Calculations on the etch step (*O)2SiF2 + HF(g) → (*O)SiF3 + *OH (HF breaking the Si-O back bond) on a-SiO2 (4.1 F/nm²) (at the Si that starts bonded to F at 1.56, F at 1.58, O at 1.60 and O at 1.61 Å, whose 1.61 Å bond breaks, 1.45 nm² cell) with r2SCAN+rVV10 (remark: one edge is a state of the slab's back; one patch of a glass that a learned potential made; one site of one small amorphous model; the surface is metastable, as it has a lower form) yield a computed energy gap Eg of the thin slab with its surface states prior to the reaction of 6.49 eV, a computed band gap of the thin slab at the transition state, including surface states of 6.46 eV and a computed bandgap of the thin slab with surface states in the adsorbed-product configuration of 6.49 eV.

With ωB97X-D3(BJ), we obtain for gaseous PbOCl2⁺ (doublet, cation of: dichlorooxolead) a net atomic charge of lead in the Hirshfeld scheme of 0.97 e, a net atomic charge of oxygen in the Hirshfeld scheme of -0.07 e, a Hirshfeld charge on each Cl atom of 0.05 e, a Hirshfeld atomic spin population of lead of 0.02, a Hirshfeld atomic spin population of oxygen of 1.02 and an unpaired spin population on each chlorine from Hirshfeld analysis of -0.02.